DFT results

* methylated amorphous SiO2 (a model of SiOCH), with 2.8 Si-CH3 and 1.4 OH per nm², reaction Ru(tmm)(CO)3 → Ru(tmm)(CO)2* + CO (Ru(tmm)(CO)3 = tricarbonyl(trimethylenemethane)ruthenium) at a full inhibitor layer of (dimethylamino)trimethylsilane (bound by SiMe3(NMe2) + H* → SiC3H9* + C2H7N; 0.7 per nm²), 1.45 nm² cell: optB88-vdW//r2SCAN+rVV10 (remark: not checked against measurements; one patch of a glass that a learned potential made; the slab may have a lower form) apparent barrier (transition state vs. separated reactants) 1.09 eV, ETS − EIS, with the adsorbed state as initial state (IS) 1.82 eV, shift of the transition-state energy by the inhibitor, inhibited less uninhibited surface, each at its best site 0.14 eV, adsorbed-product state energy with respect to the isolated reactants 0.87 eV, reaction energy from the separated reactants to the separated products 1.18 eV